DFT results

transition-state theory on optB88-vdW//r2SCAN+rVV10 predicts that the reaction [CH3S]* + Mo(CO)6 → [CH3S]Mo(CO)5* + CO at a full inhibitor layer of methanethiol (bound by MeSH → CH3S* + ½ H2; 8.1 per nm²) on bare W(110) surface (1.48 nm² cell, gas at 10 Pa) (remark: not checked against measurements; a higher saddle may lie on the way; from a constrained structure, not a true saddle; with estimated vibrations) has an activation energy for reaction out of the adsorbed state from the Arrhenius equation at 250 °C of 2.95 eV, a log10 of the rate constant from the adsorbed state in s⁻¹ at 250 °C of -18.5 and a log10 of the fraction of impinging molecules that react at 250 °C of -31.0.
PBEsol on HSE06 geometries gives interstitial Ta in β-Si3N4 (charge +3, spin 1, about S6 symmetry, nucleus: N with 3 Si at 1.69 to 1.74 Å, 4.47 Å from the atom with the most spin, mean of 6 alike) an isotropic ¹⁴N hfcc of 0.66 MHz, an axial part b of the ¹⁴N hyperfine interaction (A∥ = a_iso + 2b) of 0.17 MHz, a ¹⁴N quadrupole coupling constant e²qQ/h of -2.22 MHz and an atomic spin population (Voronoi partitioning) of 0.004 electrons.
rev-vdW-DF2 predicts that the reaction Ir(EtCp)(chd)* → Ir(EtCp)* + chd* on Ir(211) precovered with 1.6 (EtCp) per nm² (1.82 nm² cell, chd: 1,3-cyclohexadiene) (remark: this method missed its lab check on clean surfaces' barriers) has a forward activation barrier from the adsorbed reactant of 0.73 eV and an apparent activation barrier, referenced to the gas-phase reactant of -2.28 eV.
RPBE on r2SCAN geometries gives Au impurity in TiC (Fm-3m, cubic) (rich limits set by the pure elements or spontaneous vacancies, ignoring other compounds) (remark: not checked against measurements) an equilibrium Ea for interstitial diffusion from the ground-state site, Ti-rich of 7.25 eV and an equilibrium Ea for interstitial diffusion from the ground-state site, C-rich of 6.75 eV.
DFT-r2SCAN predicts that an O atom (bonded to 1 Ga and 3 Zn; 2.88 Å from the defect) at an O vacancy holding two H (charge 0; as two H on metals; the missing O was bonded to 2 In and 2 Zn; nearest metals Zn at 2.1 Å, In at 2.2 Å, Zn at 2.6 Å, In at 3.2 Å and Ga at 3.4 Å) in amorphous InGaZnO4 of low density (5.24 g/cm³) (remark: such values missed their lab check; a learned potential made the glass; includes a lasting rearrangement of the glass) has a ¹⁷O quadrupole coupling constant (C_Q) of -3.03 MHz and an electric-field-gradient (EFG) asymmetry η of 0.57.
r2SCAN+rVV10 predicts that the reaction O-H* + HfCpCl3 → O-HfCl3* + CpH (HfCpCl3 = trichloro(cyclopentadienyl)hafnium) on methylated amorphous SiO2 (a model of SiOCH), with 2.8 Si-CH3 and 1.4 OH per nm² (1.45 nm² cell) (remark: one patch of a glass that a learned potential made; the slab may have a lower form) has a length of the new Hf-O bond in the product of 1.90 Å.
LAK on r2SCAN geometries predicts that an O atom (bonded to 1 In and 2 Ga; 3.11 Å from the defect) at an O vacancy (charge +2; the missing O was bonded to 1 In, 1 Ga and 2 Zn; nearest metals Zn at 2.3 Å, In at 2.7 Å, Zn at 2.7 Å, Ga at 2.9 Å and Ga at 3.3 Å) in In-Ga-Zn oxide (amorphous, 3:1:2 metal atomic ratio) (remark: such values missed their lab check; a learned potential made the glass) has a ¹⁷O quadrupole coupling constant (C_Q) of 4.95 MHz.
detailed balance with unit sticking on r2SCAN+rVV10//rev-vdW-DF2 predicts that NO on Si-terminated tetragonal MoSi2(112) (remark: the same calculation in rev-vdW-DF2 missed its lab check on binding energies; the surface itself rearranges) has a log10 of the desorption rate constant in s⁻¹ at 200 °C of -9.3, a log10 of the desorption rate constant in s⁻¹ at 300 °C of -4.7 and a log10 of the desorption rate constant in s⁻¹ at 400 °C of -1.5.
rev-vdW-DF2 gives Nb2Al (P42/mnm) a formation enthalpy of -0.3 eV per atom.
r2SCAN+rVV10 gives calcium-doped Hf0.5Zr0.5O2 in the polar Pca2_1 phase, Ca on 3.12% of cation sites with compensating V_O on 1.56% of O sites ((001) film at 0% biaxial strain, one quasi-random Zr16Hf15CaO63 cell, single domain, axis 1 the long one and 3 along the polarization as counted from fluorite) (remark: not checked against measurements) a piezoelectric tensor component e33 of -1.38 C/m2, a piezoelectric tensor component e31 of -1.28 C/m2, a piezoelectric tensor component e32 of -1.61 C/m2, a piezoelectric tensor component e15 of -0.19 C/m2 and a piezoelectric tensor component e24 of 0.64 C/m2.
transition-state theory on r2SCAN+rVV10 predicts that the reaction SiH3Cl(g) → SiH3* + Cl* (dissociative adsorption) at two bonded surface atoms (bare Ge and bare Ge) on otherwise H-terminated Ge(110) (1.36 nm² cell) (remark: this method missed its lab check on barriers) has a log10(rate/s⁻¹) per free site from the gas at 1 Torr, 300 °C of 0.3, a log10(rate/s⁻¹) per free site from the gas at 1 Torr, 400 °C of 0.5, a log10(rate/s⁻¹) per free site from the gas at 1 Torr, 500 °C of 0.7, a log₁₀ of the first-order rate constant for reaction from the adsorbed state, in s⁻¹, at 300 °C of 7.6, a log₁₀ of the first-order rate constant for reaction from the adsorbed state, in s⁻¹, at 400 °C of 8.2 and a log₁₀ of the first-order rate constant for reaction from the adsorbed state, in s⁻¹, at 500 °C of 8.6.
DFT-r2SCAN predicts that (111) cleavage with Te replacing Si atoms at the fracture plane in Si (Fd-3m, cubic) (1.95 Te per nm² or 1 per 4 primitive cells of the plane, neutral cell, cut between atomic planes 2.36 Å apart, with Te on the relaxed surface after cleaving) (remark: may depend on the slab's thickness; on a k-mesh that may miss the band edges) has a calculated slab bandgap with surface states of 0.36 eV.
CCSD(T)//ωB97X-D3(BJ) gives the gas-phase DEA reaction PtOCl2 + e⁻ → PtOCl⁻ + Cl (remark: not checked against measurements; a ground state's spin is unsure) a reaction threshold energy from thermochemistry at 0 K of -1.56 eV.
HSE06 on r2SCAN geometries predicts that an O atom (bonded to 1 In and 3 Zn; 3.04 Å from the defect) at an O vacancy holding one H (charge +1; as H on metal; the missing O was bonded to 1 In, 1 Ga and 2 Zn; nearest metals Ga at 1.8 Å, Zn at 2.0 Å, In at 2.1 Å, Zn at 2.7 Å and Zn at 3.0 Å) in amorphous In-Ga-Zn oxide (In:Ga:Zn = 5:1:6) (remark: such values missed their lab check; a learned potential made the glass) has a ¹⁷O quadrupole coupling constant (C_Q) of 1.60 MHz.
r2SCAN+rVV10 gives hydroxylated monoclinic ZrO2(-111), with 4.5 bridging OH per nm², after replacing 1.5 OH per nm² by Br (1.33 nm² cell) (remark: from a provisional projection) a mean Br-Zr ICOHP for added Br bonded to 1 Zr of -2.80 eV and a mean Br-Zr bond order (ICOBI) for added Br bonded to 1 Zr of 0.50.
r2SCAN on r2SCAN+rVV10 geometries predicts that a C atom (in C3H9Si; bonded to 3 H and Si; one of 3 alike) of the adsorbed product of the step SiMe3(NMe2) → SiMe3* + NMe2* on pristine TiN (100) facet (coverage 0.86 per nm²) (remark: the product may have lower forms; the hole is probably overscreened in this small cell) has a QTAIM charge of C in the presence of the core hole, including the hole's charge of -1.46 e and a ΔN_Bader of the adsorbate (core-hole state minus ground state, overestimates charge transfer) of 0.53.